DFT results

Compound  Case  Functional  Remark  Result
reaction Cu(CF3C(O)CC(CF3)O)(vtms)* → Cu(vtms)* + CF3C(O)CC(CF3)O* on Al/Cu-terminated θ-CuAl2(101)  vtms: vinyltrimethylsilane, SiC5H12  RPBE//rev-vdW-DF2  this method puts whole depositions too far uphill; a bond is so stretched that an adsorbate may be little more than its pieces  reaction energy (each species adsorbed separately) -0.27 eV
cyclo[CH2CH2CH2CH2CHCH]* → cyclo[CH2CH2CH2CHCHCH]* + H* step on hexagonal MoSi2(10-11) (Si termination)  -  optB88-vdW//rev-vdW-DF2  not checked against measurements  reaction energy (each species adsorbed separately) 0.48 eV
TiO2(110) (rutile, chlorinated, terminal Cl: 2.6 nm⁻², bridging Cl: 2.6 nm⁻²)  etch step *TiCl2 + HCl(g) → *TiCl2-Cl + H (on 1 O), where Cl is shared with Ti (HCl splitting its H-Cl bond), at a site where one Ti atom starts bonded to O at 1.83, O at 1.84, O at 1.96, O at 2.01, Cl at 2.47, Cl at 2.50 Å, 1.15 nm² cell  ωB97M-V//r²SCAN+rVV10  not checked against measurements; includes the strain of a crowded layer; other bonds change too; sensitive to the slab's thickness; the product isn't quite the equation's  reaction energy (from the separated reactants to the product) -0.22 eV
the reaction cyclo[CH2CH2CH2CHCHCH]* → chd* + H* on Ir(100)  chd: 1,3-cyclohexadiene  r²SCAN+rVV10//rev-vdW-DF2  not checked against measurements  reaction energy (each species adsorbed separately) -0.66 eV